Crystal  Symmetry  Case  Method  Result
CoCu intermetallic  C2/m  (100) surface plane, 4.1 Å film  DFT-PBE  N(E) within ~0.2 eV of E_F 0.961 states/eV per atom; spin polarization near the Fermi level -62.58 %; largest single-site spin moment (m_max) 1.720 Bohr magnetons
MoIr intermetallic  P-6m2  (11-20) surface plane, 9.6 Å film  DFT-PBE  N(E) within ~0.2 eV of E_F 0.975 states/eV per atom
TiPdSi2 (titanium palladium silicide)  P21/m  (010) surface plane, 7.1 Å film  WC  N(E) within ~0.2 eV of E_F 0.638 states/eV per atom
ordered W0.5Mo0.5N  Imm2  -  DFT-PBEsol  N(E) within ~0.2 eV of E_F 0.526 states/eV per atom; mean carrier speed at the Fermi energy 5.840 10⁵ m/s